With HSE06, we obtain for Cd on Ge's site in α-GeSe [Pnma] an upper limit of the stable charge-state range of 0.00 e.
With LAK ΔSCF on r²SCAN geometries, we obtain for a Hf atom (bonded to 6 O at 2.05 to 2.23 Å and 1 N at 2.17 Å; bonded to the added N; 2.7 Å into the monoclinic HfO2(001) from the electrode's outer plane) at interstitial N (1.4 Å outside the electrode's outer plane) in a stack of HfO2 (monoclinic, (001) orientation) between TiN(111) electrode layers (remark: atoms' shifts narrowly missed their lab check; one small model of the interface; a final state screened by an electron from the metal, up to 1 eV under the poorly screened one; the oxide's binding energies are probably too high) a Hf 4f core-level shift relative to the free HfF4 molecule (solid BE from E_F, molecular BE from E_vac) of -8.55 eV.
Calculations on the strontium–nitrogen complex (Sr_Hf–N_O) in HfZrO4 (HZO) [Pc] (orthorhombic (polar), (001) planes occupied alternately by Hf and Zr, defect charge +1, O site with CN = 3, C1 local symmetry) with PBEsol at r²SCAN's lattice yield an average distance between the defect N atom and 2 neighboring O atoms of 1.458 Å.
Calculations on a silicon substitutional on sulfur (Si_S) in zinc-blende ZnS (μ_i = μ_i(pure element) for every species) with rev-vdW-DF2 with HSE06 band edges (remark: not checked against measurements) yield a formation energy with the Fermi level at midgap of 4.57 eV and an equilibrium charge state for a mid-gap Fermi level of 0.00 e.
Calculations on an isolated 0.66 nm thick (100) slab of cubic CoSi (cobalt monosilicide) [P2_13] (12 atomic planes, top and bottom both Co/Si-terminated, each 0.87 Å from the next Co/Si layer inward as cut, ordered overlayer of 5.2 Cl adatoms per nm² on the upper surface) with PBEsol on rescaled r²SCAN geometries (remark: this method missed its lab check on elements' work functions) yield a WF (avg. of top and bottom faces) of 4.94 eV.
With r2SCAN, we obtain for the lithium–scandium complex (Li_i–Sc_Hf) in m-hafnium oxide (charge state 0) a ⟨q_Bader⟩ over 2 O atoms at 1.7 Å from the defect centre of -1.33 e, an atoms-in-molecules (AIM) charge of one oxygen atom 1.8 Å from the defect's center of -1.39 e, an atoms-in-molecules (AIM) charge of one oxygen atom 2.4 Å from the defect's center of -1.35 e, a ⟨q_Bader⟩ over 3 O atoms at 2.8 Å from the defect centre of -1.32 e, an atoms-in-molecules (AIM) charge of one oxygen atom 2.9 Å from the defect's center of -1.35 e and an atoms-in-molecules (AIM) charge of one hafnium atom 3.0 Å from the defect's center of 2.64 e.
With HSE06, we obtain for a vanadium substitutional on titanium in rutile (titanium dioxide) (net spin moment: 0 μB for charge +1, 1 μB for charge 0) (remark: depends on the cell's size; the host also self-traps holes; such energies were too low in their lab check) a vertical emission energy for radiative hole capture at charge state 0 of 0.49 eV and a vertical valence-band-to-defect transition energy, initial charge +1 of 3.05 eV.
Calculations on the surface step chd* → cyclo[CH2CHCHCHCHCH]* + H* on the Ru(0001) surface carrying 5.9 preadsorbed Cl per nm² (1.02 nm² cell, chd: 1,3-cyclohexadiene) with r²SCAN+rVV10//rev-vdW-DF2 (remark: the same calculation in rev-vdW-DF2 missed its lab check on clean surfaces' barriers) yield a reaction barrier measured from the adsorbed reactant of 0.19 eV, an E_a of the reverse step, with the products adsorbed apart as the reference of 0.60 eV and a change in apparent activation energy relative to the clean surface, both measured from the gas phase of 1.61 eV.
With PBEsol on r²SCAN geometries, we obtain for Ti-site Be in amorphous Ti38B25N37 (mean across local environments, one per site) (remark: not checked against measurements; a learned potential made the glass; some hops don't start from their lowest state; sites were chosen for an easy hop of the host's atom) a migration barrier into a neighboring Ti vacancy of 0.27 eV.
Calculations on Ta migration by the vacancy mechanism in RuAl [Pm-3m] (starting from Ta on Ru's site and a vacancy of Ru, whose lowest pair has Ta moved to Al's site) with r2SCAN yield a Bader charge on Ta in the most stable configuration of 1.19 e, a μ(Ta) in the lowest-energy state of 0 Bohr magnetons, a ground-state relaxation volume of 5.2 Å^3, a closest Ta-Ru contact in the lowest-energy structure of 2.53 Å and a closest Ta-Al contact in the lowest-energy structure of 2.77 Å.
Calculations on a-In-Zn-O (In:Zn = 2:1) containing an F_i defect with DD-PBE0 (remark: a learned potential made the glass; not checked against measurements; a lower hop is often missed; one hop doesn't show how mobile it is) yield a site-to-site σ of the lowest single-hop barrier, F moving in charge state -1 of 0.43 eV.
With r²SCAN on r²SCAN+rVV10 geometries, we obtain for an O atom (bonded to C and Si, and to Mo of the surface; one of 3 alike) of intact adsorbed Si(nPr)(OMe)3 on adsorbate-free Mo(110) (coverage = 0.65/nm2) (remark: at best metastable, as a reacted form is lower) a Bader charge on O in the ground state of -1.42 e, an O Bader charge (core-hole state, incl. hole charge) of -0.86 e, an adsorbate Bader electron gain in the core-hole state (overstates charge transfer) of 0.44 and an initial-state ΔBE(O 1s) range across like atoms (max − min) of 0.13 eV.
With PBEsol, we obtain for the fcc Cu Σ5(310)[001] symmetric tilt grain boundary with substitutional Ru (ruthenium at an areal density of one atom per 0.20 nm² of interface, tensile loading normal to the interface at 0 K, no transverse strain allowed, 40-site bicrystal with a minimum width of 3.6 Å and interfaces 12 Å apart) (remark: not checked against measurements; usually a few % past an instability) a σ_ideal (peak normal tensile stress) of 21.5 GPa.
With r2SCAN, we obtain for cubic AlAs (aluminum arsenide) [F-43m] ([100] tensile test at a constant confining pressure of 8 GPa, other stresses relaxed, stress and strain measured from the hydrostatically compressed state) a lateral strain ε_lat parallel to [010] at 1% axial extension of -0.4 %, a lateral strain ε_lat parallel to [010] at 2.5% axial extension of -0.9 %, a lateral strain ε_lat parallel to [010] at 5% axial extension of -1.8 %, a lateral strain ε_lat parallel to [010] at 7.5% axial extension of -2.6 %, a lateral strain ε_lat parallel to [010] at 10% axial extension of -3.3 % and a lateral strain ε_lat parallel to [010] at 12.5% axial extension of -4.0 %.
With HSE06-D3(BJ)//r²SCAN+rVV10, we obtain for the reaction O-H* + SiH(NMe2)3 → O-SiH(NMe2)2* + HNMe2 (first ligand exchange) on wurtzite-phase ZnO(10-10) carrying 3.0 terminal OH/nm², 3.0 bridging OH/nm² and 3.0 H2O/nm² (surface supercell of 1.34 nm²) (remark: r2SCAN+rVV10 missed its lab check on barriers; a higher saddle may lie on the way; a lower path may exist) an E_a (relative to the adsorbed state) of 0.59 eV and a transition-state energy relative to the separated reactants of -0.22 eV.
Calculations on the conversion of Ir(acac)(CO)2* to co-adsorbed Ir(CO)2* and acac* on Ir(111) covered beforehand with 5.6 CO per nm² (1.61 nm² cell, acac: acetylacetonate) with harmonic transition-state theory on RPBE//rev-vdW-DF2 (remark: DFT didn't follow the whole path; may be too fast, as any rise to the separated fragments isn't counted) yield a log10(reaction probability per collision from the gas) at 300 °C, site blocking by the layer ignored of -25.8.